DFT results

Calculations on the (101) tetragonal PbCaBa surface (P4/nmm) (8.9 Å film) with HISS (remark: doubtful: the gap is so narrow that the bands may be crossed or inverted) yield a calculated band gap of 0.11 eV. With r2SCAN+D3(BJ)-ATM, we obtain for a Mg_Y center in AlB2-type yttrium disilicide (1 in 8) a substitution energy of 2.85 eV. With r2SCAN+D3(BJ), we obtain for an isolated sheet of orthorhombic YFBr2 (Immm) (3 layers) an ionization energy of 7.78 eV. With HSE06, we obtain for a neutral As vacancy (site 2 of 4) in InGaPAs (R3m) (48-atom cell) (remark: doubtful) a calculated widest gap near the Fermi level of 0.429 eV and a net spin moment of the cell of 1 μB. Calculations on Ba2CuGeSi2 (Fmmm) with HSE06 yield a density of states within about 0.4 eV of the Fermi level of 0.210 states/eV per atom. Calculations on the (101) tetragonal IrRu2Si3 surface (P4/mmm) (8.4 Å film) with r2SCAN yield a mean distance to the nearest neighbour of 2.422 Å, a distance between the film's outermost nuclei of 7.533 Å and a shortest distance between two atoms of 2.334 Å. With r2SCAN, we obtain for a neutral Zn_i center in hexagonal ZnCuAgY3Mg3 (P-6) (27-atom cell, from the pure elements) (remark: doubtful: a label or description may not fit the structure that was computed) a formation energy of 0.65 eV. Calculations on a neutral V_Sb center in tetragonal MgCaRb2Sb2 (P-4m2) (24-atom cell, from the pure elements) with r2SCAN+D3(BJ)-ATM yield a formation energy of 3.70 eV. Calculations on a Sn_Bi center in rhombohedral TlBiF6 (R-3) (1 in 4) with PBEsol (remark: doubtful: it relaxed to a cell whose proportions differ from the given one's by over 8%) yield a substitution energy of -0.07 eV. With HSE06, we obtain for hexagonal Bi2GaZr6 (P-62m) (remark: doubtful: it includes the strain energy of another functional's geometry) a formation energy of -0.57 eV/atom. With PBEsol, we obtain for a Nb_Pt center (site 5 of 5) in triclinic Pt5Se9Te (P1) (1 in 10) a density of states within about 0.4 eV of the Fermi level of 0.306 states/eV per atom. Calculations on TiNbV (P4/nmm) with PBEsol yield a lowest optical phonon at the zone centre (negative if imaginary) of 71.84 cm⁻¹. With HISS, we obtain for the (001) orthorhombic TaCa3N3 surface (Cmcm) (10.2 Å film) a calculated smallest direct gap of 1.254 eV. With PBEsol, we obtain for a neutral V_W center in cubic AlWNb6 (Pm-3) (32-atom cell) a density of states within about 0.4 eV of the Fermi level of 0.962 states/eV per atom. Calculations on Li substituting for Ga in MgPd2Ga (P4/mmm) (1 in 8) with r2SCAN yield a substitution energy of 0.10 eV. With HSE06, we obtain for tetragonal aluminum orthoniobate (AlNbO4) (I4_1md) a formation energy of -2.87 eV/atom. Calculations on monoclinic Co6PtIrSi4 (Pm) with MACE-MPA-0 (machine-learned potential) yield a bulk modulus of 239 GPa. Calculations on a neutral V_Se center in orthorhombic Mn3Rb2Se4 (Ibam) (36-atom cell, from the pure elements) with HSE06 (remark: not the ground state; doubtful: it includes the strain energy of another functional's geometry) yield a formation energy of 3.66 eV. With PET-OMat-S (machine-learned potential), we obtain for Cs2KI3 (P-3m1) an elastic constant C44 of 6.78 GPa, a Poisson's ratio (Hill average) of 0.288, a longitudinal speed of sound in a polycrystal of 2.065 km/s, a transverse speed of sound in a polycrystal of 1.128 km/s and an elastic Debye temperature of 98.08 K. With r2SCAN, we obtain for orthorhombic Sn4CuNiCa2 (Amm2) a formation energy of -0.44 eV/atom. With PBEsol, we obtain for a (0001) thin film of Sn3In (about 11 Å thick, with Pb for the outermost In) (remark: doubtful) a density of states within about 0.2 eV of the Fermi level of 0.645 states/eV per atom. Calculations on a Ga_Pb center in plattnerite (plumbic oxide) (1 in 8) with r2SCAN yield a substitution energy of -0.36 eV. With HSE06, we obtain for tetragonal W6TaTi (P4/mmm) a density of states within about 0.4 eV of the Fermi level of 0.509 states/eV per atom. Calculations on the (110) antifluorite dilithium sulfide surface (Fm-3m) (16.1 Å film) with PBEsol yield an electron affinity of 2.01 eV. With HSE06, we obtain for a (100)-oriented surface of tetragonal silver monochloride (AgCl) (P4_2/mnm) (14.1 Å film) a calculated smallest direct gap of 2.458 eV. Experimentally, bulk AgCl (Fm-3m) has a smallest direct gap of 5.15 eV. Calculations on cubic Ga3AlCo2 (Pn-3m) with PBEsol yield a volume of 14.5 Å³/atom. With HISS, we obtain for V substituting for Hf in Hf2MoO6 (C2/m) (25% V) (remark: doubtful: the cells may differ in a second way, such as a distortion that only some of them made, so their differences needn't come from the stated change) a calculated widest gap near the Fermi level of 2.143 eV and a calculated gap between filled and empty levels of 2.143 eV. Calculations on tetragonal AgPd2Sc2 (P4/mbm) with HSE06 (remark: doubtful) yield a density of states within about 0.2 eV of the Fermi level of 0.727 states/eV per atom. Calculations on the (11-20) rhombohedral RuLa2Si surface (R3m) (6.3 Å film) with r2SCAN+SOC (remark: doubtful: it includes the strain energy of another functional's geometry) yield a surface energy of 0.97 J/m2. With PBEsol, we obtain for a W_Ni center (site 1 of 2) in rhombohedral Ni4BaO8 (R-3m) (6.25% W) a density of states within about 0.4 eV of the Fermi level of 0.518 states/eV per atom, a spin polarisation near the Fermi level of 41.48 %, a net spin moment of the cell of 9.978 μB and a largest spin moment on one atom of 0.767 μB. Calculations on an As_Se center (site 1 of 5) in a sheet of Ga8Te3Se5 (6.67% As) with PBEsol yield a net spin moment of the cell of 1 μB and a largest spin moment on one atom of 0.197 μB. Calculations on the (100) orthorhombic ZrAsS surface (Immm) (5.4 Å film) with r2SCAN yield a surface energy of 1.16 J/m2.